DFT results

near-interface O vacancy with 2 N substituting for 2 adjacent O in model 2 of a-SiO₂ on a-InGaZnO₄, in the amorphous SiO₂, 0.4 Å away from interface 1 by DFT-r2SCAN (remark: one site in one model; one charge is only metastable; the same calculation in HSE06 missed its lab check) → -1/-2 CTL referenced to the VBM of amorphous InGaZnO₄ 1.96 eV
missing O atom with N added, near the boundary of amorphous Al₂O₃ on amorphous InGaZnO₄, in the amorphous Al₂O₃, 5.1 Å away from interface 2 by DFT-HSE06 (remark: one site in one model; includes a wider rearrangement of the stack; this method missed its lab check) → +2/+1 CTL referenced to the VBM of amorphous InGaZnO₄ 2.19 eV, +2/0 CTL referenced to the VBM of amorphous InGaZnO₄ 2.20 eV, +1/0 CTL referenced to the VBM of amorphous InGaZnO₄ 2.22 eV